Q: What does PBEsol give for the band of the O-H stretch of OH bonded to Si (2 modes per cell) at the reacting site before the step O-H* + SiPh(OMe)3 → O-SiPh(OMe)2* + MeOH on amorphous SiO2 with a surface OH density of 4.1 nm⁻² (1.5 nm² cell) (remark: one small patch, and a learned potential made the glass)?
A: The mean bond distance of the stretching bonds is 0.970 Å.

Task: estimate the HSE06 on r²SCAN geometries result for an O atom (bonded to 1 In, 1 Ga and 1 Zn at 1.86 to 2.02 Å) in InGaZnO4 (amorphous) (defect-free, quenched sample 2) (remark: such values missed their lab check; a learned potential made the glass).
Answer: ¹⁷O QCC (C_Q) 5.34 MHz

Task: estimate the r²SCAN result for W at the (10-12)[1-210] symmetric tilt grain boundary in hcp Ru (one solute atom per 0.69 nm²) (remark: not checked against measurements).
Answer: surface segregation energy from a substitutional site in bulk Ru, solute at its most stable site on either fracture surface (negative if bound) -0.37 eV

Task: estimate the harmonic transition-state theory on rev-vdW-DF2 result for the reaction Rh(MeCp)(chd)* → Rh(cyclo[CH2CHCHCHCHCH])(MeCp)* + H* on Rh(111) (chd: 1,3-cyclohexadiene) (remark: this method missed its lab check on barriers).
Answer: log₁₀ of the forward rate constant kf (s⁻¹) at 200 °C 6.3, log₁₀ of the forward rate constant kf (s⁻¹) at 300 °C 7.4, log₁₀ of the forward rate constant kf (s⁻¹) at 400 °C 8.2, log10 of the reverse rate coefficient in s⁻¹ per surface site at 300 °C, for unit coverages of the reacting species -13.0 and log₁₀ of the surface reaction probability per collision from the gas phase at 300 °C 0.0

Task: estimate the transition-state theory on ωB97M-V//r²SCAN+rVV10 result for the reaction O-[C3H9Si]* + Hf(NEtMe)4 → O-Hf(NEtMe)3* + [C3H9Si]NEtMe (Hf(NEtMe)4 = tetrakis(ethylmethylamido)hafnium) at a full inhibitor layer of (dimethylamino)trimethylsilane (bound by SiMe3(NMe2) + H* → SiC3H9* + C2H7N; 2.5 per nm²) on a-HfO2 (6.7 OH/nm²) (1.19 nm² cell, gas at 10 Pa) (remark: not checked against measurements; one patch of a glass that a learned potential made; with estimated vibrations).
Answer: log10(k/s⁻¹) from the adsorbed state at 250 °C -17.5

Q: What does DD-r²SCAN give for S on Si's site next to interstitial Ni in diamond cubic Si (space group Fd-3m) (net spin 0 μB at charge +2 and 1 μB at charge +1) (remark: such values missed their lab check)?
A: The vertical optical emission energy, conduction band to defect, charge +2 before capture is 0.66 eV, the vertical defect-to-conduction-band transition energy, initial charge +1 is 0.83 eV, the vertical emission energy for radiative capture of a hole by the defect in charge state +1 is 0.32 eV and the optical ionization energy (vertical) for hole detrapping from charge +2 is 0.49 eV.

Q: What does r²SCAN+rVV10 on rev-vdW-DF2 geometries give for an ordered monolayer of the carboxylic acid C13H26O2 (R-COOH → RCOO* + ½ H2, R = dodecyl) on bare Mo(110) surface (remark: not checked against measurements; a small difference, which magnifies errors; at one density or more, a carboxylate has bent over, and binds through its carbon too)?
A: The energy change per molecule added on taking the packing density from 3.58 to 4.09 per nm² (negative if energy is released) is -2.7 eV and the energy change per molecule added on taking the packing density from 4.09 to 4.77 per nm² (negative if energy is released) is -3.5 eV.

Task: estimate the HSE06 ΔSCF on r²SCAN+rVV10 geometries result for Cl/GaN(0001) at θ = 0.75 Cl per surface Ga (remark: its lab check passed, but had no case like this; the slab has an unscreened polarization field).
Answer: N 1s binding energy (interior line, about 6 Å deep, referenced to the vacuum level, calibrated to one measured line) 403.64 eV